Relaxed structures from a DFT study of an O vacancy near the interface of amorphous Al2O3 on β-Ga2O3(-201)

They can include metastable forms and reference structures, such as a clean host or a free molecule. Learned potentials proposed many of the starting structures, and made any amorphous part.

A periodic cell (Al48Ga60O161), relaxed in r2SCAN:
269
Lattice="10.5862 0 0 0.3246 10.5813 0 0 0 25.3893" pbc="T T T"
Al 0.461 9.937 0.03
Ga 5.969 8.682 0.126
Ga 3.676 6.662 0.221
Ga 9.877 2.258 0.347
Ga 7.829 0.145 0.421
Ga 1.688 4.239 0.443
O 3.377 4.859 0.824
O 5.447 6.943 0.789
O 7.604 9.077 1.039
O 0.983 2.674 1.086
O 0.396 5.518 1.076
O 4.764 9.954 1.107
O 9.591 0.471 1.179
O 3.881 1.912 1.241
O 6.203 4.019 1.163
O 8.385 6.136 1.167
O 6.651 1.433 1.267
O 2.608 7.696 1.289
O 10.487 8.495 1.314
O 1.849 10.431 1.316
O 8.811 3.387 1.412
Ga 6.455 5.885 2.026
Ga 4.34 3.763 2.088
Ga 2.078 1.603 2.232
Ga 8.689 8.027 2.19
Ga 3.213 9.279 2.172
Ga 1.038 7.191 2.252
Ga 5.07 0.792 2.422
Ga 7.271 2.895 2.485
Ga 9.38 4.949 2.483
Ga 10.842 10.114 2.631
O 4.938 5.311 3.132
O 2.763 3.213 3.163
O 7.12 7.362 3.162
O 3.319 0.388 3.303
O 5.505 2.525 3.337
O 9.892 6.721 3.264
O 7.663 4.638 3.36
O 2.072 6.034 3.427
O 4.289 8.191 3.42
O 1.488 8.839 3.416
O 0.629 1.079 3.489
O 9.259 9.449 3.461
O 6.457 10.258 3.518
O 8.327 1.763 3.606
O 10.521 3.93 3.57
Ga 3.783 6.5 3.958
Ga 5.987 8.538 4.022
Ga 1.659 4.361 4.068
Ga 7.797 0.099 4.17
Ga 10.012 2.265 4.154
Ga 9.745 6.904 5.138
Ga 3.191 0.53 5.162
Ga 5.378 2.652 5.196
Ga 7.557 4.775 5.209
Ga 1.373 8.973 5.26
O 4.894 0.967 5.731
O 9.261 5.222 5.725
O 0.846 7.291 5.74
O 7.073 3.087 5.758
O 3.067 9.439 5.753
O 4.218 3.849 5.931
O 1.492 4.498 5.93
O 6.408 5.972 5.946
O 3.664 6.615 5.865
O 5.86 8.72 5.906
O 7.681 0.269 6.01
O 2.053 1.722 5.961
O 9.87 2.404 5.998
O 8.606 8.08 5.959
O 10.783 10.182 5.998
Ga 4.842 5.394 6.933
Ga 0.49 1.147 7.011
Ga 8.116 2.028 7.016
Ga 2.675 3.259 6.961
Ga 10.29 4.154 6.978
Ga 1.896 6.245 6.955
Ga 7.051 7.507 6.958
Ga 4.095 8.361 6.951
Ga 9.228 9.617 7.029
Ga 6.258 10.49 6.989
O 9.308 0.811 8.039
O 6.557 1.452 8.031
O 0.926 2.91 7.982
O 8.724 3.59 8.005
O 3.104 5.032 7.983
O 0.347 5.666 7.995
O 5.279 7.131 7.978
O 2.521 7.79 7.957
O 7.456 9.239 8.013
O 4.721 9.896 7.991
O 1.553 0.068 8.209
O 3.717 2.194 8.199
O 5.874 4.327 8.197
O 8.081 6.442 8.21
O 10.267 8.53 8.227
Ga 3.242 0.51 8.763
Ga 5.393 2.651 8.773
Ga 7.557 4.785 8.762
Ga 9.782 6.851 8.787
Ga 1.375 8.976 8.774
Ga 0.834 3.014 9.84
Ga 5.2 7.244 9.847
Ga 9.078 1.11 9.944
Ga 2.992 5.161 9.854
Ga 7.384 9.367 9.886
O 0.326 1.337 10.383
O 2.53 3.461 10.387
O 4.699 5.568 10.423
O 6.892 7.666 10.435
O 9.055 9.896 10.417
O 3.137 0.636 10.627
O 5.347 2.733 10.642
O 10.252 4.216 10.602
O 7.508 4.782 10.641
O 9.673 6.997 10.645
O 4.002 8.41 10.607
O 1.263 9.086 10.631
O 6.188 10.558 10.649
O 1.821 6.321 10.662
Ga 8.689 3.352 11.335
Ga 1.342 0.275 11.611
Ga 10.087 8.76 11.636
Ga 4.614 9.934 11.615
Ga 3.502 2.406 11.669
Ga 5.731 4.497 11.681
Ga 0.233 5.749 11.698
Ga 7.941 6.599 11.734
Ga 2.439 7.849 11.665
Ga 6.34 1.485 11.78
O 1.963 1.807 12.633
O 4.146 3.939 12.646
O 8.536 8.201 12.641
O 10.72 10.28 12.643
O 4.688 1.16 12.749
O 6.925 3.197 12.678
O 6.352 6.026 12.69
O 2.882 9.603 12.657
O 7.528 0.446 12.812
O 9.675 2.576 12.794
O 1.31 4.667 12.839
O 9.173 5.506 12.785
O 0.705 7.55 12.773
O 5.681 8.893 12.831
O 3.479 6.825 12.935
Ga 9.229 0.891 13.351
Ga 0.785 3.004 13.367
Ga 2.978 5.131 13.444
Ga 7.367 9.343 13.409
Ga 5.179 7.239 13.451
Al 2.79 9.724 14.427
Al 6.91 3.36 14.491
Al 4.66 1.195 14.56
Al 9.158 5.502 14.578
Al 0.567 7.642 14.584
O 4.446 10.132 14.941
O 6.303 1.746 14.978
O 8.553 3.876 15.045
O 1.296 0.238 15.141
O 0.208 5.975 15.117
O 9.082 0.976 15.18
O 0.719 2.902 15.196
O 5.686 4.505 15.18
O 2.169 8.229 15.154
O 7.266 9.49 15.247
O 2.893 5.04 15.255
O 8.024 6.676 15.312
O 5.35 7.353 15.3
O 3.519 2.303 15.363
O 9.989 8.752 15.394
Al 6.448 6.043 15.896
Al 1.841 1.712 16.006
Al 7.309 0.672 16.111
Al 4.069 3.892 16.092
Al 9.641 2.74 16.201
Al 5.564 9.04 16.16
Al 10.502 10.35 16.169
Al 1.367 5.165 16.441
Al 8.463 8.285 16.42
O 5.635 0.136 17.041
O 7.972 2.265 17.046
Al 2.342 8.309 16.959
O 0.111 1.375 17.116
O 10.485 4.173 17.176
O 8.722 10.206 17.234
O 1.513 6.782 17.349
O 6.753 8.091 17.337
O 3.954 9.039 17.258
O 2.65 4.174 17.424
O 6.931 5.244 17.384
O 2.603 1.029 17.543
O 1.039 9.455 17.451
O 5.095 3.514 17.654
O 9.313 7.188 17.701
Al 4.091 0.135 17.913
Al 6.976 3.401 18.078
Al 1.076 0.426 18.286
Al 8.209 5.939 18.357
Al 3.811 4.111 18.718
Al 0.33 7.419 18.689
Al 7.795 0.53 18.819
Al 10.222 4.1 18.91
O 8.467 4.249 18.975
Al 6.627 8.266 19.111
O 6.625 1.908 19.157
O 10.706 5.74 19.553
O 2.102 7.901 19.629
O 4.37 0.434 19.662
O 4.176 5.555 19.659
O 7.481 6.799 19.718
O 4.924 8.333 19.714
O 7.543 9.628 19.708
O 9.144 0.685 19.89
O 0.466 2.868 19.855
O 10.298 8.58 19.923
O 1.166 0.167 19.956
O 3.489 2.932 19.996
Al 3.608 7.169 20.114
Al 5.217 2.058 20.276
Al 1.942 3.062 20.819
Al 4.412 9.707 20.797
Al 10.528 1.271 20.903
Al 1.23 9.098 20.852
Al 9.055 9.6 20.869
O 5.816 3.711 20.969
Al 5.031 5.291 21.338
Al 0.328 5.814 21.303
Al 7.987 6.491 21.393
O 1.667 4.653 21.67
O 9.241 5.234 21.837
O 4.086 6.853 21.802
O 2.913 9.423 21.772
O 8.641 8.029 21.928
O 10.599 10.236 21.922
O 5.395 1.467 21.975
O 1.573 1.819 21.957
O 0.901 7.318 22.003
O 6.408 6.234 22.075
O 5.542 9.31 22.087
O 9.495 2.207 22.238
O 8.142 10.547 22.32
Al 6.157 0.062 22.75
Al 5.608 3.128 22.764
O 4.29 4.401 22.766
Al 5.481 7.635 22.828
Al 8.89 3.733 22.899
Al 9.26 0.643 23.217
Al 2.649 4.755 23.172
O 7.192 3.699 23.494
Al 3.1 9.405 23.561
Al 1.737 1.715 23.681
Al 0.975 7.365 23.737
Al 8.623 8.285 23.678
O 6.914 7.956 23.997
O 3.054 0.526 24.106
O 2.06 3.403 24.155
O 2.189 6.126 24.218
O 9.862 7.036 24.244
O 4.264 8.151 24.192
O 1.522 8.947 24.265
O 0.236 1.023 24.361
O 5.272 2.412 24.411
O 9.752 4.142 24.413
O 9.41 9.723 24.405
O 6.198 10.492 24.506
O 8.258 1.669 24.68
Al 4.488 0.967 25.151
Al 6.819 2.879 25.151
Al 9.58 5.653 25.303

A periodic cell (Al48Ga60O161), relaxed in r2SCAN:
269
Lattice="10.5862 0 0 0.3246 10.5813 0 0 0 25.3893" pbc="T T T"
Al 0.458 9.935 0.034
Ga 5.966 8.682 0.128
Ga 3.673 6.66 0.226
Ga 7.825 0.145 0.425
Ga 9.874 2.256 0.353
Ga 1.685 4.237 0.45
O 3.374 4.857 0.83
O 5.443 6.943 0.79
O 7.602 9.076 1.04
O 0.98 2.672 1.093
O 0.394 5.516 1.081
O 4.76 9.955 1.11
O 9.589 0.469 1.183
O 3.878 1.913 1.246
O 6.201 4.021 1.168
O 8.384 6.135 1.17
O 6.649 1.435 1.27
O 2.604 7.695 1.293
O 10.484 8.492 1.316
O 1.844 10.43 1.321
O 8.807 3.387 1.413
Ga 6.453 5.883 2.028
Ga 4.338 3.762 2.095
Ga 2.074 1.603 2.239
Ga 8.687 8.024 2.192
Ga 3.209 9.278 2.176
Ga 1.034 7.19 2.258
Ga 5.064 0.793 2.429
Ga 7.27 2.895 2.491
Ga 9.379 4.946 2.488
Ga 10.838 10.114 2.636
O 4.935 5.311 3.136
O 2.76 3.211 3.172
O 7.116 7.361 3.161
O 3.311 0.388 3.307
O 5.503 2.526 3.342
O 9.889 6.716 3.269
O 7.664 4.636 3.366
O 2.068 6.03 3.433
O 4.284 8.189 3.42
O 1.481 8.835 3.421
O 0.626 1.077 3.497
O 9.256 9.447 3.461
O 6.455 10.256 3.515
O 8.328 1.763 3.609
O 10.518 3.926 3.579
Ga 3.779 6.499 3.961
Ga 5.983 8.537 4.019
Ga 1.655 4.359 4.08
Ga 7.793 0.099 4.169
Ga 10.01 2.262 4.17
Ga 9.744 6.895 5.144
Ga 3.173 0.535 5.166
Ga 5.377 2.651 5.202
Ga 7.558 4.769 5.216
Ga 1.363 8.971 5.266
O 4.88 0.965 5.722
O 9.26 5.216 5.741
O 0.845 7.285 5.746
O 7.072 3.084 5.766
O 3.057 9.439 5.754
O 4.217 3.845 5.944
O 1.487 4.495 5.944
O 6.406 5.971 5.943
O 3.66 6.612 5.868
O 5.854 8.715 5.9
O 7.674 0.264 6.005
O 2.039 1.72 5.983
O 9.864 2.403 6.014
O 8.606 8.074 5.959
O 10.78 10.182 6.009
Ga 4.844 5.394 6.935
Ga 4.088 8.359 6.944
Ga 0.472 1.146 7.043
Ga 8.112 2.018 7.031
Ga 2.666 3.257 6.976
Ga 10.285 4.147 6.998
Ga 1.892 6.243 6.965
Ga 7.051 7.501 6.954
Ga 9.223 9.618 7.032
Ga 6.247 10.486 6.972
O 6.532 1.452 8.005
O 0.913 2.911 8.015
O 8.725 3.576 8.033
O 3.102 5.028 7.988
O 0.347 5.661 8.015
O 5.273 7.131 7.973
O 2.518 7.791 7.961
O 7.45 9.23 7.994
O 4.712 9.895 7.978
O 9.287 0.797 8.055
O 1.542 0.074 8.234
O 3.711 2.202 8.213
O 5.885 4.34 8.205
O 8.079 6.436 8.218
O 10.266 8.52 8.227
Ga 3.243 0.51 8.76
Ga 5.393 2.663 8.76
Ga 7.571 4.775 8.79
Ga 9.776 6.849 8.795
Ga 1.369 8.976 8.779
Ga 5.175 7.252 9.837
Ga 0.779 3.009 9.879
Ga 2.985 5.138 9.855
Ga 7.385 9.352 9.856
Ga 8.966 1.102 9.996
O 0.237 1.347 10.425
O 2.497 3.455 10.414
O 4.683 5.577 10.427
O 6.872 7.67 10.418
O 9.058 9.826 10.418
O 3.126 0.644 10.62
O 5.369 2.763 10.633
O 4.015 8.439 10.612
O 1.264 9.087 10.639
O 6.188 10.543 10.597
O 10.232 4.244 10.656
O 7.494 4.847 10.665
O 1.846 6.343 10.654
O 9.666 6.982 10.665
Ga 1.332 0.286 11.602
Ga 6.551 1.49 11.57
Ga 10.086 8.757 11.645
Ga 4.645 9.982 11.624
Ga 3.547 2.39 11.66
Ga 5.718 4.518 11.683
Ga 0.298 5.789 11.682
Ga 7.898 6.654 11.708
Ga 2.471 7.879 11.657
Ga 8.716 3.756 11.753
O 1.996 1.798 12.638
O 4.759 1.168 12.69
O 6.994 3.277 12.705
O 4.158 3.941 12.653
O 6.342 6.052 12.693
O 8.542 8.176 12.674
O 2.887 9.612 12.657
O 10.729 10.267 12.662
O 7.537 0.45 12.833
O 9.725 2.571 12.825
O 9.126 5.421 12.788
O 0.693 7.527 12.774
O 5.696 8.904 12.826
O 1.315 4.68 12.854
O 3.478 6.838 12.938
Ga 9.24 0.887 13.357
Ga 0.844 2.998 13.389
Ga 2.993 5.14 13.447
Ga 7.374 9.352 13.415
Ga 5.175 7.263 13.457
Al 2.8 9.739 14.425
Al 4.681 1.209 14.495
Al 6.908 3.37 14.522
Al 9.153 5.501 14.617
Al 0.571 7.649 14.588
O 4.461 10.153 14.927
O 6.309 1.756 14.983
O 1.308 0.251 15.148
O 8.562 3.872 15.065
O 0.205 5.98 15.114
O 2.173 8.241 15.148
O 9.096 0.986 15.189
O 0.75 2.919 15.217
O 5.688 4.522 15.193
O 3.54 2.307 15.343
O 2.902 5.047 15.258
O 8.024 6.681 15.318
O 5.347 7.37 15.304
O 7.273 9.495 15.254
O 9.996 8.758 15.399
Al 6.443 6.067 15.915
Al 1.872 1.719 16.008
Al 7.311 0.677 16.115
Al 4.079 3.892 16.091
Al 9.653 2.732 16.214
Al 5.569 9.056 16.159
Al 10.513 10.357 16.174
Al 1.374 5.159 16.442
Al 8.469 8.301 16.432
Al 2.349 8.314 16.955
O 5.651 0.134 17.055
O 0.117 1.379 17.126
O 7.976 2.263 17.057
O 10.486 4.179 17.181
O 3.958 9.051 17.25
O 8.728 10.204 17.236
O 1.519 6.784 17.343
O 6.754 8.085 17.337
O 2.655 4.165 17.421
O 6.937 5.248 17.391
O 2.616 1.04 17.547
O 1.05 9.461 17.452
O 5.1 3.515 17.658
O 9.319 7.191 17.704
Al 4.103 0.142 17.916
Al 6.98 3.402 18.087
Al 1.087 0.432 18.289
Al 8.215 5.943 18.364
Al 3.813 4.109 18.72
Al 0.338 7.42 18.693
Al 7.795 0.533 18.822
Al 10.224 4.103 18.916
O 8.47 4.252 18.982
Al 6.626 8.267 19.113
O 6.626 1.911 19.166
O 10.711 5.743 19.557
O 2.102 7.901 19.629
O 4.373 0.437 19.667
O 4.174 5.555 19.66
O 7.483 6.802 19.722
O 4.922 8.335 19.712
O 7.544 9.629 19.708
O 9.144 0.686 19.893
O 0.469 2.87 19.859
O 10.3 8.582 19.925
O 1.169 0.17 19.959
O 3.489 2.933 19.999
Al 3.608 7.169 20.115
Al 5.218 2.06 20.283
Al 1.943 3.064 20.825
Al 4.412 9.707 20.799
Al 10.528 1.273 20.907
Al 1.23 9.101 20.855
Al 9.055 9.601 20.871
O 5.816 3.713 20.975
Al 5.03 5.292 21.342
Al 0.328 5.816 21.308
Al 7.987 6.493 21.398
O 1.667 4.654 21.675
O 9.241 5.235 21.839
O 4.087 6.855 21.802
O 2.913 9.423 21.774
O 8.642 8.03 21.931
O 10.6 10.237 21.924
O 5.395 1.469 21.981
O 1.573 1.82 21.961
O 0.902 7.32 22.007
O 6.407 6.234 22.078
O 5.544 9.31 22.087
O 9.495 2.208 22.241
O 8.142 10.548 22.322
Al 6.157 0.063 22.753
Al 5.607 3.129 22.771
O 4.288 4.402 22.77
Al 5.481 7.636 22.831
Al 8.89 3.734 22.903
Al 9.259 0.643 23.221
Al 2.648 4.754 23.179
O 7.192 3.7 23.499
Al 3.099 9.407 23.565
Al 1.736 1.716 23.686
Al 0.975 7.366 23.741
Al 8.623 8.285 23.682
O 6.914 7.957 23.999
O 3.053 0.527 24.11
O 2.059 3.403 24.161
O 2.19 6.128 24.222
O 9.862 7.035 24.247
O 4.264 8.154 24.193
O 1.522 8.948 24.269
O 0.235 1.024 24.365
O 5.271 2.414 24.417
O 9.752 4.143 24.416
O 9.41 9.723 24.408
O 6.196 10.493 24.509
O 8.256 1.668 24.683
Al 4.487 0.968 25.156
Al 6.819 2.88 25.158
Al 9.579 5.653 25.307

A periodic cell (Al48Ga60O161, charge +2), relaxed in r2SCAN:
269
Lattice="10.5862 0 0 0.3246 10.5813 0 0 0 25.3893" pbc="T T T"
Al 0.463 9.93 0.024
Ga 5.976 8.672 0.123
Ga 3.688 6.646 0.199
Ga 9.888 2.251 0.341
Ga 7.834 0.133 0.417
Ga 1.697 4.228 0.43
O 3.382 4.848 0.831
O 5.452 6.934 0.795
O 0.991 2.671 1.098
O 0.402 5.509 1.077
O 7.603 9.071 1.053
O 4.768 9.936 1.109
O 9.597 0.461 1.187
O 3.887 1.899 1.239
O 6.22 4.005 1.154
O 8.395 6.125 1.168
O 6.656 1.416 1.272
O 2.625 7.67 1.286
O 10.491 8.48 1.317
O 1.855 10.42 1.319
O 8.837 3.371 1.429
Ga 6.471 5.871 2.006
Ga 4.349 3.745 2.074
Ga 3.224 9.259 2.147
Ga 2.086 1.589 2.224
Ga 1.049 7.162 2.219
Ga 8.7 8.014 2.181
Ga 5.081 0.776 2.4
Ga 7.277 2.889 2.464
Ga 9.396 4.934 2.467
Ga 10.851 10.1 2.627
O 4.962 5.284 3.13
O 2.785 3.186 3.181
O 7.139 7.34 3.168
O 3.33 0.369 3.301
O 5.517 2.509 3.336
O 9.909 6.699 3.266
O 7.683 4.622 3.362
O 2.075 6.024 3.449
O 4.289 8.183 3.441
O 1.51 8.809 3.387
O 0.64 1.066 3.5
O 9.269 9.431 3.471
O 6.447 10.249 3.528
O 8.318 1.768 3.61
O 10.528 3.936 3.592
Ga 3.803 6.473 3.925
Ga 6.001 8.518 3.997
Ga 7.795 0.098 4.127
Ga 10.008 2.263 4.115
Ga 1.676 4.338 4.058
Ga 3.237 0.493 5.142
Ga 9.787 6.843 5.121
Ga 5.4 2.632 5.18
Ga 7.58 4.749 5.197
Ga 1.432 8.908 5.206
O 4.916 0.954 5.755
O 7.083 3.076 5.788
O 9.274 5.191 5.768
O 0.862 7.27 5.784
O 3.079 9.427 5.796
O 1.508 4.456 5.942
O 3.699 6.575 5.852
O 5.895 8.698 5.905
O 10.84 10.123 5.923
O 7.702 0.252 5.986
O 2.113 1.676 5.998
O 9.881 2.379 5.985
O 4.249 3.808 5.968
O 6.447 5.941 5.972
O 8.65 8.01 5.98
Ga 0.526 1.11 6.872
Ga 4.883 5.355 6.933
Ga 1.938 6.174 6.911
Ga 4.165 8.319 6.893
Ga 9.262 9.569 6.878
Ga 8.126 2.013 7.016
Ga 2.703 3.231 6.991
Ga 10.308 4.126 6.994
Ga 7.079 7.472 6.973
Ga 6.277 10.47 6.98
O 9.395 0.703 7.912
O 0.917 2.877 8.003
O 3.123 4.99 7.983
O 0.37 5.669 8.027
O 5.316 7.115 7.971
O 2.632 7.679 7.955
O 7.49 9.238 7.998
O 4.714 9.879 8.004
O 6.601 1.418 8.059
O 8.761 3.524 8.069
O 5.908 4.311 8.24
O 1.462 0.032 8.306
O 3.725 2.176 8.258
O 8.107 6.432 8.26
O 10.314 8.61 8.307
Ga 3.22 0.49 8.774
Ga 5.423 2.623 8.776
Ga 7.605 4.754 8.787
Ga 9.803 6.875 8.801
Ga 1.534 8.814 8.763
Ga 9.955 0.139 9.528
Ga 0.713 3.055 9.845
Ga 2.956 5.175 9.833
Ga 5.154 7.289 9.818
Ga 7.344 9.457 9.842
O 2.432 3.503 10.407
O 4.651 5.619 10.413
O 6.836 7.76 10.418
O 0.284 1.369 10.479
O 9.031 9.842 10.488
O 1.813 6.408 10.625
O 3.947 8.464 10.583
O 1.183 9.176 10.591
O 5.842 0.046 10.651
O 3.11 0.666 10.651
O 5.38 2.77 10.663
O 10.179 4.271 10.666
O 7.48 4.84 10.678
O 9.646 7.016 10.684
Ga 4.601 9.967 11.612
Ga 1.363 0.318 11.717
Ga 3.457 2.455 11.656
Ga 5.683 4.56 11.652
Ga 0.287 5.82 11.671
Ga 7.85 6.727 11.69
Ga 2.444 7.889 11.7
Ga 10.056 8.738 11.751
Ga 6.258 1.523 11.86
Ga 8.7 3.91 11.875
O 4.129 3.974 12.627
O 1.958 1.856 12.67
O 9.687 2.587 12.748
O 6.976 3.257 12.707
O 6.319 6.08 12.667
O 8.492 8.212 12.701
O 2.849 9.611 12.677
O 10.707 10.291 12.673
O 7.521 0.483 12.758
O 4.635 1.197 12.774
O 1.293 4.715 12.837
O 9.109 5.512 12.816
O 0.692 7.564 12.793
O 5.66 8.925 12.814
O 3.467 6.849 12.937
Ga 9.208 0.921 13.349
Ga 0.783 3.051 13.398
Ga 7.328 9.401 13.432
Ga 2.971 5.158 13.468
Ga 5.16 7.279 13.478
Al 2.767 9.741 14.468
Al 4.618 1.219 14.598
Al 6.88 3.395 14.565
Al 0.557 7.669 14.642
Al 9.123 5.556 14.657
O 4.425 10.146 14.933
O 6.272 1.767 14.95
O 8.549 3.91 15.019
O 1.274 0.277 15.132
O 0.184 5.998 15.119
O 9.057 1.002 15.168
O 0.692 2.938 15.206
O 5.659 4.554 15.195
O 2.155 8.249 15.185
O 2.867 5.062 15.265
O 7.983 6.723 15.329
O 5.316 7.394 15.312
O 7.234 9.537 15.253
O 3.485 2.337 15.377
O 9.96 8.78 15.402
Al 6.412 6.101 15.947
Al 1.811 1.74 16.028
Al 7.267 0.714 16.133
Al 4.041 3.918 16.121
Al 9.616 2.77 16.214
Al 5.529 9.079 16.183
Al 10.476 10.382 16.177
Al 1.347 5.183 16.47
Al 8.438 8.322 16.455
O 5.589 0.183 17.022
O 7.924 2.331 16.984
Al 2.318 8.337 17.015
O 0.079 1.409 17.113
O 10.458 4.199 17.181
O 8.686 10.243 17.241
O 1.472 6.804 17.345
O 6.722 8.115 17.342
O 3.93 9.076 17.267
O 2.634 4.197 17.436
O 6.923 5.263 17.397
O 1.012 9.5 17.445
O 2.569 1.061 17.554
O 5.079 3.531 17.658
O 9.288 7.203 17.707
Al 4.059 0.17 17.931
Al 6.958 3.414 18.094
Al 1.038 0.461 18.305
Al 8.207 5.937 18.38
Al 3.798 4.12 18.736
Al 0.305 7.411 18.709
Al 7.778 0.509 18.864
Al 10.207 4.093 18.925
O 8.453 4.24 18.98
O 6.623 1.901 19.143
Al 6.606 8.257 19.132
O 10.683 5.738 19.557
O 2.094 7.908 19.599
O 4.365 0.441 19.67
O 4.165 5.565 19.662
O 7.469 6.795 19.729
O 4.906 8.336 19.717
O 7.532 9.613 19.726
O 0.465 2.854 19.843
O 9.147 0.676 19.894
O 10.29 8.579 19.929
O 1.163 0.164 19.964
O 3.482 2.928 19.995
Al 3.591 7.174 20.127
Al 5.214 2.059 20.277
Al 1.935 3.053 20.818
Al 4.405 9.71 20.804
Al 10.526 1.262 20.919
Al 1.226 9.097 20.854
Al 9.054 9.583 20.891
O 5.812 3.711 20.952
Al 5.025 5.291 21.337
Al 0.32 5.807 21.31
Al 7.98 6.481 21.406
O 1.658 4.644 21.665
O 9.237 5.224 21.841
O 4.078 6.85 21.808
O 2.906 9.411 21.769
O 8.643 8.016 21.933
O 10.597 10.225 21.931
O 5.403 1.464 21.971
O 1.565 1.81 21.955
O 0.909 7.312 21.995
O 6.4 6.226 22.082
O 5.535 9.306 22.093
O 9.495 2.196 22.241
O 8.142 10.536 22.325
Al 6.157 0.056 22.751
Al 5.607 3.125 22.755
O 4.287 4.391 22.757
Al 5.479 7.629 22.831
Al 8.892 3.723 22.899
Al 9.257 0.636 23.221
Al 2.647 4.744 23.163
O 7.192 3.691 23.484
Al 3.102 9.393 23.56
Al 1.738 1.704 23.677
Al 0.981 7.357 23.73
Al 8.625 8.277 23.682
O 6.917 7.949 23.999
O 3.054 0.515 24.102
O 2.063 3.391 24.15
O 2.19 6.111 24.219
O 9.869 7.029 24.242
O 4.265 8.137 24.197
O 1.525 8.937 24.268
O 0.238 1.017 24.366
O 5.269 2.409 24.405
O 9.753 4.127 24.418
O 9.408 9.717 24.414
O 6.201 10.487 24.509
O 8.26 1.664 24.686
Al 4.488 0.963 25.135
Al 6.821 2.869 25.13
Al 9.586 5.646 25.294
